| Formula | Theory | Remark | Result |
|---|---|---|---|
| film of rock-salt KH(100) on cubic Ge(100) | r2SCAN+rVV10 | - | d_min (film–substrate) 1.74 Å; interfacial dipole shift -4.28 eV |
| film of α-Bi2Ti4O11(201) on fluorite CaF2(111) | r2SCAN+rVV10 | - | ideal work of separation (W_sep) 0.818 J/m2; d_min (film–substrate) 1.96 Å; interfacial dipole shift 0.845 eV |
| film of orthorhombic Cs2S3(110) on cubic GaAs(111)B, lattice match 2 | r2SCAN+rVV10 with HSE06 band edges | - | E_v(Cs2S3) - E_v(GaAs) -0.991 eV; E_c(Cs2S3) - E_c(GaAs) 0.120 eV |
| film of cubic ZrRh3(100) on hexagonal WC(10-10) | r2SCAN+rVV10 | - | ideal work of separation (W_sep) 5.81 J/m2; d_min (film–substrate) 2.15 Å; work function of ZrRh3 minus that of WC -0.991 eV |
| P-6m2 NbN(10-11) on R-3m Ba3V2O8(01-12) | r2SCAN+rVV10 | - | d_min (film–substrate) 2.08 Å; interfacial dipole shift 1.66 eV |
| Fm-3m MgO(100) on I41/amd HfSiO4(110) | r2SCAN+rVV10 | - | ideal work of separation (W_sep) 0.892 J/m2; d_min (film–substrate) 2.08 Å; interfacial dipole shift -1.29 eV |
| HfSi2–ZnS(110) interface | r2SCAN | - | energy per unit interface area 0.241 J/m2 |
| film of SiO2(001) [I-42d] on cubic Ge(111) | r2SCAN+rVV10 with HSE06 band edges | - | E_v(SiO2) - E_v(Ge) -4.14 eV; E_c(SiO2) - E_c(Ge) 3.02 eV |
| tetragonal Sn(110)/hexagonal MoS2(0001) | r2SCAN+rVV10 with HSE06 band edges | this method failed a lab check: a barrier's change between two metals on one substrate | electron barrier height 0.634 eV; hole barrier height 0.812 eV |
| film of bcc Mo(110) on cubic Cu3NbSe4(100) | r2SCAN+rVV10 | this method failed a lab check: work of separation | ideal work of separation (W_sep) 1.99 J/m2 |
| film of tetragonal Sr2Nb5O9(001) on cubic TaN(100) | r2SCAN+rVV10 | - | ideal work of separation (W_sep) 1.31 J/m2; d_min (film–substrate) 2.35 Å; work function of Sr2Nb5O9 minus that of TaN -0.130 eV |
| Fm-3m Ni(110) on Pbcn CaB2O4(001) | r2SCAN+rVV10 with HSE06 band edges | this method failed a lab check: a barrier's change between two metals on one substrate | electron barrier height 3.08 eV; hole barrier height 4.14 eV |
| film of monoclinic Cu2GeS3(010) on TiO2(101) [I4_1/amd] | r2SCAN+rVV10 with HSE06 band edges | - | E_v(Cu2GeS3) - E_v(TiO2) 2.76 eV; E_c(Cu2GeS3) - E_c(TiO2) 0.397 eV |
| P63mc CdSe(11-20) on R-3m BaGeF6(10-10) | r2SCAN+rVV10 with HSE06 band edges | - | E_v(CdSe) - E_v(BaGeF6) 4.92 eV; E_c(CdSe) - E_c(BaGeF6) -2.18 eV |
| film of tetragonal W5Si3(110) on orthorhombic Al2TiO5(010) | r2SCAN+rVV10 | - | d_min (film–substrate) 1.72 Å; interfacial dipole shift -0.0614 eV |
| monolayer WSSe (S side down)/W(100) interface | r2SCAN+rVV10 | - | W_ad (unrelaxed) 1.98 J/m2; interface distance d 2.23 Å; work function Φ of the contact 4.21 eV; vacuum level (VL) shift due to the added sheet -0.376 eV |
| Ir/a-SiO2 interface | r2SCAN | a learned potential made the glass | effective metal work function 4.88 eV; vacuum work function of the electrode cleaved from the insulator 5.23 eV; W_sep (unrelaxed) 0.591 J/m2 |
| AlP/AlAs heterostructure, strained to GaAs0.875P0.125 (110) | HSE06 + spin-orbit coupling | - | E_c(AlAs) - E_c(AlP) 0.260 eV; E_v(AlP) - E_v(AlAs) -0.418 eV; computed bandgap of AlP 2.07 eV; computed bandgap of AlAs 1.91 eV |
| orthorhombic Pt2Ge3(100)/trigonal SrMg2N2(0001) | r2SCAN+rVV10 with HSE06 band edges | this method failed a lab check: a barrier's change between two metals on one substrate | electron barrier height 1.88 eV; hole barrier height 1.06 eV |
| film of cubic Na2Se(110) on cubic GaAs(110) | r2SCAN+rVV10 | - | ideal work of separation (W_sep) 0.510 J/m2; d_min (film–substrate) 2.50 Å; interfacial dipole shift -1.46 eV |
| R-3m RbNdSe2(10-14) on P63/mmc BaAgSb(10-12), fit 3 | r2SCAN+rVV10 | - | ideal work of separation (W_sep) 0.670 J/m2; d_min (film–substrate) 2.82 Å; interfacial dipole shift -0.841 eV |
| film of tetragonal ZrAl3(101) on rhombohedral InGaZnO4(11-20) | r2SCAN+rVV10 | - | d_min (film–substrate) 1.78 Å; interfacial dipole shift 0.665 eV |
| Fm-3m Pb(111) on R3m InSe(0001) | r2SCAN+rVV10 | this method failed a lab check: work of separation | ideal work of separation (W_sep) 0.386 J/m2 |
| cubic TiN(100)/rhombohedral AgScO2(01-12) | r2SCAN+rVV10 with HSE06 band edges | this method failed a lab check: a barrier's change between two metals on one substrate | electron barrier height 0.451 eV; hole barrier height 3.07 eV |
| Fm-3m PbF2(111) on F-43m BeS(111)B, fit 2 | r2SCAN+rVV10 with HSE06 band edges | - | E_v(PbF2) - E_v(BeS) -2.29 eV; E_c(PbF2) - E_c(BeS) -0.944 eV |
| Im-3m Ta(100) on R-3 CaPtF6(11-20) | r2SCAN+rVV10 with HSE06 band edges | this method failed a lab check: a barrier's change between two metals on one substrate | electron barrier height 0.978 eV; hole barrier height 3.67 eV |
| P21/c HfO2(11-1) on I4/mmm Ca4Sb2O(001) | r2SCAN+rVV10 | - | ideal work of separation (W_sep) 0.737 J/m2; d_min (film–substrate) 2.29 Å; interfacial dipole shift -0.340 eV |
| cubic ScPt3(110)/cubic ZnSe(110) | r2SCAN+rVV10 with HSE06 band edges | this method failed a lab check: a barrier's change between two metals on one substrate | electron barrier height 0.791 eV; hole barrier height 1.55 eV |
| InP/In0.3125Al0.5Ga0.1875As heterostructure, strained to In0.3125Al0.5Ga0.1875As (001) | HSE06 + spin-orbit coupling | - | E_c(In0.3125Al0.5Ga0.1875As) - E_c(InP) 0.304 eV; E_v(InP) - E_v(In0.3125Al0.5Ga0.1875As) -0.133 eV; computed bandgap of InP 1.41 eV; computed bandgap of In0.3125Al0.5Ga0.1875As 1.58 eV |
| GaN/a-Lu2O3 interface | r2SCAN with hybrid band edges | a learned potential made the glass; this method failed a lab check: barrier for electrons | electron tunneling barrier 1.24 eV |
| film of monoclinic CuAl(11-2) on tetragonal ZrO2(100), lattice match 2 | r2SCAN+rVV10 | - | d_min (film–substrate) 1.81 Å; interfacial dipole shift 2.25 eV |
| film of bcc Mo(110) on cubic ZrO2(111) | r2SCAN+rVV10 | - | d_min (film–substrate) 2.10 Å; interfacial dipole shift 0.559 eV |